| Crystal | Symmetry | Case | Theory | Result |
|---|---|---|---|---|
| Pd$_3$TeS$_5$ | Cm, #8 | - | r2SCAN+D3(BJ) | formation enthalpy -0.32 eV/atom |
| ScAu$_3$Al$_2$ | P4/mmm, #123 | - | PET-MAD-S 1.6 (machine-learned potential) | bulk modulus K 111 GPa |
| MgCdSSe | P3m1, #156 | +3% biaxial strain in the (0001) plane | PET-MAD-S 1.6+D3(BJ) (machine-learned potential) | volume 26.1 Å^3/atom |
| LaPd$_2$Pt$_2$Ag | Imm2, #44 | - | PET-MAD-S 1.6 (machine-learned potential) | volume 18.6 Å^3/atom |